DFT results

gaseous HfCl3(NHtBu)⁺, doublet, cation of: (tert-butylamido)trichlorohafnium by ωB97X-D3(BJ) → largest Cl-Hf-N angle 109 degrees
gaseous HfCl4(py), name: tetrachloro(pyridine)hafnium by ωB97X-D3(BJ) → largest Cl-Hf-N angle 178 degrees
gaseous HfCl4(NH3)⁺, doublet, cation of: amminetetrachlorohafnium by ωB97X-D3(BJ) → largest Cl-Hf-N angle 146 degrees
gaseous HfCl3(NH3)⁻, singlet, anion of: amminetrichlorohafnium by ωB97X-D3(BJ) → largest Cl-Hf-N angle 178 degrees